DFT results

intermediate of the gas-phase reaction Mo(N(CH3)2)4 + cyclo[OSiH2OSiH2] → Mo(OSiH2OSiH2N(CH3)2)(N(CH3)2)3, singlet, with both the old and the new bonds; second reactant: a molecular model of a siloxane ring of two Si; surface modeled: silica by ωB97X-V -> overall charge on the first reactant's atoms by Hirshfeld (stockholder) partitioning 0.26 e
reactant complex of the gas-phase oxidative addition Ru(cymene) + HBr → RuH(cymene)Br, triplet; cymene: p-cymene by ωB97X-D3(BJ) -> overall charge on the first reactant's atoms by Hirshfeld (stockholder) partitioning -0.13 e, sum of atomic spin populations over the first reactant 1.91